{"formula": "Zr₅Ge₄", "sg": "P1", "case": "temperature: 1200", "xc": "PET-MAD, by classical dynamics at 300 K", "linear thermal expansivity at room temperature by molecular dynamics using a universal machine-learned force field [ppm/K]": 8.4}
{"formula": "Sc6Ni15Si7", "sg": "R3m", "case": "temperature: 1000", "xc": "PET-OMat, by classical dynamics at 300 K", "linear thermal expansivity at room temperature by molecular dynamics using a universal machine-learned force field [ppm/K]": 13.0}
{"formula": "Al8CO4N4", "sg": "P1", "case": "temperature: 1600", "xc": "PET-MAD, by classical dynamics at 300 K", "linear thermal expansivity at room temperature by molecular dynamics using a universal machine-learned force field [ppm/K]": 6.3}
{"formula": "NaTlCu12Al16Th2O48", "sg": "Fm-3", "case": "temperature: 1600", "xc": "PET-MAD, by classical dynamics at 300 K", "linear thermal expansivity at room temperature by molecular dynamics using a universal machine-learned force field [ppm/K]": 9.6}
{"formula": "Hf3N4", "sg": "C2/m", "case": "temperature: 1600", "xc": "PET-MAD, by classical dynamics at 300 K", "linear thermal expansivity at room temperature by molecular dynamics using a universal machine-learned force field [ppm/K]": 7.0}
{"formula": "Ni₂RhSi₆", "sg": "Immm", "case": "temperature: 1200", "xc": "PET-MAD, by classical dynamics at 300 K", "linear thermal expansivity at room temperature by molecular dynamics using a universal machine-learned force field [ppm/K]": 11.6}
{"formula": "Zn₅InTe₆", "sg": "R3m", "case": "temperature: 640", "xc": "PET-MAD, by classical dynamics at 300 K", "linear thermal expansivity at room temperature by molecular dynamics using a universal machine-learned force field [ppm/K]": 12.3}